At the vdW-DF-C09 level, As at the Al position (As_Al) in γ-AlTi (4.17% As doping) shows a mean density of states in a window of roughly ±0.4 eV centred on E_F of 0.861 states/eV per atom.